the reaction Al(CH3)2* + TaI5* → Al(CH3)2I* + TaI4* on Al-terminated Al3Ta(110) by rev-vdW-DF2 (remark: further bonds break past the saddle) → length of the breaking Ta-I bond in the transition state 3.55 Å, length of the forming Al-I bond in the transition state 2.97 Å, rigid-slab imaginary frequency at the first-order saddle point, given as a positive number 54 cm-1, net adsorbate charge at the transition state from Bader analysis -2.16 e, ZPE correction to the forward barrier 0.00 eV